Simulation summary

At the dielectric-dependent r2SCAN hybrid on r2SCAN geometries level, Ni substituting for Si at an a-type threading edge dislocation (TED) in SiC [P6₃mc] (4H crystal, dislocation running along [0001], b = 1/3⟨11-20⟩, plane of glide (11̄00), energetically preferred core of those found, line coverage of one defect per 10.1 Å) (remark: the same calculation in r2SCAN missed its lab check in Si; may not be converged with the cell's size; a better reconstructed core would probably bind less) shows a defect–dislocation binding energy for q = -1, positive for attraction of 2.41 eV.
At the ωB97M(2) with measured sublimation enthalpies and rev-vdW-DF2's formation energy of the solid level, the reaction Mo((CH3)3CN)2(N(CH3)2)2(g) + 2 SiH3CH3(g) → MoSi2(s) + 2 (CH3)3CNH2(g) + 2 CH3NCH2(g) + C2H4(g) + 3 H2(g) (remark: the same calculation in ωB97M-V missed its lab check) shows a heat of reaction at 298 K (ΔH) of 0.27 eV.
At the ωB97X-D3(BJ) level, the gas-phase abstraction Si(CH3)3(N(CH3)2) + Br → Si(CH3)3(N(CH2)(CH3)) + HBr shows a molar reaction entropy ΔrS at T = 298 K and p = 1 bar of 33.9 J/(mol K) and a ΔZPE of reaction of -19.8 kJ mol⁻¹.
At the r2SCAN meta-GGA level, a symmetric Σ9 (221)[11̄0] tilt boundary with Mn-for-Ni substitution in NiAl (CsCl prototype) (solute coverage 1.35 atoms/nm²) (remark: not checked against measurements; a lower structure may exist) shows a segregation energy at the most favorable site relative to the corresponding bulk NiAl site, negative if segregating of -0.57 eV.
According to PW6B95-D3(BJ)//ωB97X-D3(BJ), the reactant complex of the gas-phase protolysis Ta(CH3O)3(OH)2 + H2O → Ta(CH3O)2(OH)3 + CH3OH (singlet) (remark: not checked against measurements) has a relative enthalpy ΔH at 298 K (isolated reactants taken as zero) of -39.7 kJ mol⁻¹.
At the RPBE level, bulk diffusion of Si in fcc Ir (remark: the same calculation in r2SCAN missed its lab check) shows an energy penalty for substitutional occupancy by Si relative to its most stable state there of 0.00 eV and an energy of substitutional Si paired with an Ir-site vacancy, relative to the lowest-energy Si state there of 1.41 eV.
According to LAK on r2SCAN geometries, an O atom (bonded to 2 In and 2 Zn; 3.85 Å from the defect) at interstitial H (charge -1; as H on metal; nearest metals Zn at 1.7 Å, Zn at 1.8 Å, In at 2.9 Å, Zn at 3.0 Å and Zn at 3.2 Å) in a-In-Zn-O (cation ratio In:Zn = 1:2) (remark: such values missed their lab check; a learned potential made the glass; usually not the lowest form at this charge) has a nuclear quadrupole coupling constant C_Q of ¹⁷O of 1.37 MHz.
At the r2SCAN meta-GGA level, a single additional Cd atom in TiN [Fm3̄m] (on a Ti site, having kicked out the Ti atom) shows a partial charge on cadmium from Bader analysis of 0.88 e, a Cd magnetic moment of 0 μ_B, a V_rel of 28.4 Å³, a shortest Cd-N interatomic distance of 2.06 Å and a shortest Cd-Ti interatomic distance of 2.32 Å.
According to HSE06 hybrid DFT, a Ti–vacancy defect pair (Ti_Zr–V_O) in m-ZrO₂ (charge 0, spin 1, on the O site with 3 Zr at a mean 2.09 Å, about C1 symmetry, nucleus: O with 4 Zr at 2.13 to 2.31 Å, 6.09 Å from the atom with the most spin) has an a_iso(¹⁷O) of -5.57 MHz, an axial component of the ¹⁷O hyperfine tensor, (A∥ − A_iso)/2 of -0.57 MHz, an electric quadrupole interaction constant eQV_zz/h of O-17 of -0.97 MHz, a quadrupole asymmetry parameter of 0.50, a spin-up minus spin-down electron count in the atom's Voronoi cell of 0.008 electrons and a site-projected net spin of s character (PAW sphere) of 0.001 electrons.
According to LAK on r2SCAN geometries, an In atom (bonded to 6 O; 1.88 Å from the defect) at an O vacancy (charge +2; the missing O was bonded to 3 In and 1 Ga; nearest metals In at 1.9 Å, In at 2.2 Å, Ga at 2.4 Å, In at 2.6 Å and In at 3.3 Å) in amorphous In-Ga oxide (In:Ga = 3:1) (remark: such values missed their lab check, which had only other elements; a learned potential made the glass) has a ¹¹⁵In C_Q of 345 MHz.
At the DFT (PBEsol) level, a perfect crystal of CsCl-type IrAl (pulled normal to (112) at 0 K with the lateral lattice held and no shear, in its smallest cell, which allows no slip, tension positive) shows a normal stress at 18% strain of 32.2 GPa, a normal stress at 21% strain of 33.5 GPa, a normal stress at 24% strain of 34.1 GPa, a normal stress at 27% strain of 34.4 GPa, a normal stress at 30% strain of 34.4 GPa and a normal stress at 30.75% strain of 34.4 GPa.
According to r2SCAN on r2SCAN+rVV10 geometries, an I atom (bonded to Si) of intact adsorbed SiH2I2 on clean AlN(101̄0) surface (adsorbate coverage of 1.08 per nm²) (remark: at best metastable, as a reacted form is lower) has a Q_Bader of I (ground state) of -0.53 e, a Bader atomic charge q(I) in the core-hole final state, hole charge counted of 0.10 e and an increase in the adsorbate's Bader electron population with the core hole (an overestimate of the charge transfer) of 0.21.
At the HSE06 hybrid DFT level, a substitutional vanadium atom in diamond (C) (charge -1, spin 1, about Td symmetry, nucleus: C with 4 C at 1.52 to 1.55 Å, 3.92 Å from the atom with the most spin, mean of 12 alike) shows an isotropic ¹³C hyperfine coupling constant of 0.11 MHz, an axial component b of the carbon-13 hyperfine tensor (A∥ = a + 2b) of 0.32 MHz and a spin-up minus spin-down electron count in the atom's Voronoi cell of 0.001 electrons.
According to r2SCAN meta-GGA, an H atom (neighbours Zn at 1.71 Å (which has 3 O), In at 1.86 Å (4 O); nearest O at 2.67 and 2.78 Å) at interstitial H (charge -1; as H on metal; nearest metals Zn at 1.7 Å, In at 1.8 Å, In at 2.6 Å, In at 3.3 Å and Ga at 3.7 Å) in amorphous oxide with a metal composition of In:Ga:Zn = 3:2:1 (remark: such values missed their lab check, which had only other elements; a learned potential made the glass; usually not the lowest form at this charge) has a C_Q(²H) of 0.067 MHz and a η (EFG) of 0.29.
At the r2SCAN meta-GGA level, an O atom (bonded to 4 Zn; 2.96 Å from the defect) at an O vacancy holding one H (charge +1; as H on metal; the missing O was bonded to 1 Ga and 2 Zn; nearest metals Ga at 1.7 Å, Zn at 2.0 Å, Zn at 2.1 Å, Ga at 3.0 Å and Zn at 3.4 Å) in amorphous Ga-Zn oxide (Ga:Zn = 1:2) (remark: such values missed their lab check; a learned potential made the glass) shows a nuclear quadrupole coupling constant C_Q of ¹⁷O of -1.54 MHz and a η (EFG) of 0.55.
At the transition-state theory on r2SCAN+rVV10 level, a single Ni adatom at a B step (with a triangular microfacet) of Cu(111) (remark: this method missed its lab check on barriers; only a scale, as the barrier is under 3 kT) shows a Γ_hop per path on the terrace at 25 °C of 2.7e+11 s⁻¹, a Γ_hop per path on the terrace at 100 °C of 4.2e+11 s⁻¹, a Γ_hop per path on the terrace at 250 °C of 6.7e+11 s⁻¹ and a Γ_hop per path on the terrace at 400 °C of 8.6e+11 s⁻¹.
At the PBEsol + Kubo-Greenwood level, random substitution of aluminum by chlorine in Al3 Ru2 [I4/mmm, no. 139] (mean over directions with stationary atoms, defect-to-lattice-site ratio 6.0:100, or 10% of the aluminum positions) shows a residual resistivity ρ0 of 248 micro-ohm cm and a concentration-normalised residual resistivity of the defects of 41 μΩ cm per % of sites.
At the r2SCAN meta-GGA level, a primary knock-on phosphorus atom in GaP [F4̄3m] (single 13.1 eV recoil event, 4 Ga nearest neighbours, 144-atom supercell at 0 K, initial velocity ~3° from [100] and 52° from the vector to one of those neighbours, aimed to miss the Ga atom 4.2 Å ahead by 1.8 Å) (remark: not checked against measurements) shows an excess potential energy ΔE_pot over the pristine lattice at the trajectory's highest-energy snapshot of 11.00 eV.
At the r2SCAN meta-GGA level, sulfur trapped by the rhodium vacancy in RhSi [Pnma] (S with 4 Si and 1 Rh neighbors) shows a ħω_min of the three S normal modes (frozen host) of 32 meV, a second-lowest of the three local vibrational mode energies of S (host atoms fixed) of 42 meV and a ħω_max of the three S modes (fixed host) of 42 meV.
At the RPBE//rev-vdW-DF2 level, the elementary step CH₃C(CH)OH* → CH₃C(CH)O* + H* at the Al/Ru-terminated (110) surface of RuAl (remark: not checked against measurements) shows a ΔEr (each adsorbed species calculated separately) of -0.80 eV.
At the r2SCAN+rVV10 level, the band of the O-H stretch of hydrogen-bonded OH bonded to Si (one mode per cell) at the reacting site before the step Hf-O-H* + SiMe3(NMe2) → Hf-O-SiMe3* + HNMe2 (earlier: HfCl4 binds at O-H and loses Cl as HCl, then H2O replaces the grafted group's Cl with OH, releasing HCl (three times)) on α-cristobalite SiO₂(101) with a single-silanol density of 4.9 nm⁻² (computational cell 1.6 nm² in area) (remark: not checked against measurements) shows an IIR per cell (E ⊥ surface) of 190 km/mol.
According to B3LYP-D4/C-PCM, the first transition state in the aqueous cleavage of the Si-Si bond of SiF3-Si(OH)3 (a cluster model of silicon) by water (3 further explicit waters, in pure water, associative path; at this point: Si-O forms and 2 H transfers) has an interatomic distance r(Si-Si) for the bond to the departing group of 2.362 Å, a magnitude of the imaginary vibrational frequency of 455 cm^-1, a forming Si–O bond distance of 1.780 Å and an angle between the incoming and leaving groups at the reaction center of 89 degrees.
According to rev-vdW-DF2, Al(C₂H₅)₃* on Al₃Ta(110) (Al-terminated) with 7.2 Cl per nm² pre-adsorbed (slab area 1.4 × 10⁻¹⁴ cm² per cell) (remark: the surface itself rearranges; the layer rearranges into a lower form than its reference; may include a further rebuilding of the surface) has a Bader charge on the adsorbate (net) of 0.01 e, an adsorption-induced work function change of 0.20 eV and a wavenumber of the stiffest harmonic adsorbate mode of 2981 cm^-1.
According to r2SCAN meta-GGA, an O vacancy with added H near the interface of amorphous La2O3 on amorphous SiO2 (1.6 Å into the amorphous SiO2 from interface 1) (remark: one site in one model; the defect moves or rebonds away from this site; the passivant doesn't stay bonded at the defect; an unsure charge correction; its depth differs with its charge; not checked against measurements) has a ΔE_pass relative to H₂ molecules, EF at mid-gap of a-La₂O₃ (negative = exothermic) of -1.02 eV.
According to PBE0-D3(BJ)/SMD//B3LYP-D4, the oxidation of the Si–Si bond in the silicon cluster model Si(SiH₃)F₂-SiH₃ by HO₂⁻ in aqueous solution (stepwise oxidation mechanism, 6 additional explicit waters, etchant concentration 1 mol/L) (remark: this method missed its lab check) has a ΔG of the reactant complex vs. separated reactants (25 °C) of 17.5 kJ mol⁻¹, a free energy of intermediate 1 (adduct) at 25 °C with respect to the separated reactants of 12.9 kJ mol⁻¹, a Gibbs free energy change from the isolated reactants to the second transition state (hydrogen transfer) at 25 °C of 14.3 kJ mol⁻¹, a free energy of intermediate 2 (an adduct) with respect to the isolated reactants at 25 °C of -30.7 kJ mol⁻¹, a Gibbs free energy of TS3 relative to separated reactants, Si-O formation with Si-Si and O-O cleavage and H transfer, at 25 °C of -13.2 kJ mol⁻¹ and a Gibbs free energy change from the separated reactants to the product complex at 25 °C of -561.2 kJ mol⁻¹.
At the r2SCAN ΔSCF on r2SCAN+rVV10 geometries level, a C atom (in C2H3O2; bonded to 2 O and C) of reacted acetic acid (split into C2H3O2 (on Ti) and H (on O)) on TiO₂(110) (rutile, clean surface) (adsorbate coverage of 0.87 per nm²) (remark: not checked against measurements; other products may be lower; less sure, as electrons probably drifted into a level that the hole pulls down) shows a C 1s core-level shift (CLS) from the line of C with bonds to 2 O and to C in gas-phase AcOH of -0.66 eV and a core-hole screening contribution to the C 1s binding energy shift with respect to C bound to 2 O and another C in gaseous AcOH of -2.27 eV.
At the r2SCAN+rVV10 on rescaled PBEsol geometries level, the B step (close-packed, with a triangular microfacet) on the (111) surface of Co [Fm-3m] (unreconstructed, one layer high, from the vicinal (553) surface with terraces 9.2 Å wide) (remark: this method missed its lab check) shows an E_step per period along the step of 434 meV and a step line energy of 175.0 meV/Å.
At the LAK on r2SCAN geometries level, an H atom (neighbours In at 1.83 Å (which has 4 O), In at 2.01 Å (5 O); nearest O at 2.33 and 2.46 Å) at an O vacancy holding one H (charge -1; as H on metal; the missing O was bonded to 3 In and 1 Ga; nearest metals Ga at 1.7 Å, In at 2.0 Å, In at 2.4 Å, In at 2.7 Å and In at 2.9 Å) in a-In-Ga-O (cation ratio In:Ga = 1:1) (remark: such values missed their lab check, which had only other elements; a learned potential made the glass; the structure isn't a minimum in HSE06; it may ionize in a larger cell; metals trap two of the electrons, and in HSE06 such forms are almost never as stable as charge +1) shows a C_Q(²H) of 0.047 MHz and a η (EFG) of 0.55.
At the HSE06 hybrid DFT level, a Ca–H defect pair (Ca_Al–Hᵢ) in alpha-Al₂O₃ (charge -1, spin 1/2, about C1 symmetry, nucleus: O with 4 Al at 1.86 to 1.98 Å and 1 H at 2.06 Å, 2.06 Å from the atom with the most spin, the higher in isotropic coupling's size of 2 such) (remark: this charge is never the stable one) shows an oxygen-17 hyperfine interaction tensor eigenvalue closest to zero of -28.2 MHz, an intermediate-magnitude principal value of the ¹⁷O hyperfine tensor of -28.3 MHz, a ¹⁷O principal hyperfine coupling constant (largest in magnitude) of -54.4 MHz and a core correction A1c to the ¹⁷O Fermi-contact hyperfine coupling of 6.38 MHz.
According to PBEsol on HSE06 geometries, an Al–C defect pair (Al_Zr–C_O) in HfZrO₄ [Pc] (polar orthorhombic phase, Hf and Zr in alternate (001) planes, charge 0, spin 1/2, on the O site with 1 Hf and 2 Zr at a mean 2.11 Å, about C1 symmetry, nucleus: Al with 3 O at 1.77 to 1.85 Å and 1 C at 1.94 Å, part of the defect, 1.94 Å from the atom with the most spin) has a ²⁷Al nuclear quadrupole coupling constant (NQCC) of -18.0 MHz and a spin-up minus spin-down electron count in the atom's Voronoi cell of 0.014 electrons.
According to r2SCAN+rVV10, the band of the torsion of NH2 bonded to Hf (mixed with the wag of NH2 bonded to Hf; rock of NH2 bonded to Hf; one mode per cell) at the reacting site after the step N-Hf(NH2)(NEtMe)2* + NH3 → N-Hf(NH2)2(NEtMe)* + HNEtMe (earlier: Hf(NEtMe)4 binds at N-H and loses NEtMe as HNEtMe, then NH3 replaces the grafted group's NEtMe with NH2, releasing HNEtMe) on β-Si₃N₄(0001) with surface densities of 6.0 nm⁻² for NH₂ and 6.0 nm⁻² for NH (computational cell 1.5 nm² in area) (remark: not checked against measurements; the product may have lower forms; less sure, as it couples to atoms that were held) has an IIR per cell (E ⊥ surface) of 2.5 km/mol.
At the r2SCAN meta-GGA level, F occupying the oxygen site in amorphous 1:3:2 In-Ga-Zn oxide (net charge +1, twofold-coordinated fluoride, F–Ga distances 1.89 and 2.13 Å) (remark: a learned potential made the glass) shows a harmonic frequency of the defect's highest localized mode with the host clamped of 440 cm^-1 and a Bader effective charge of that F of -0.79 e.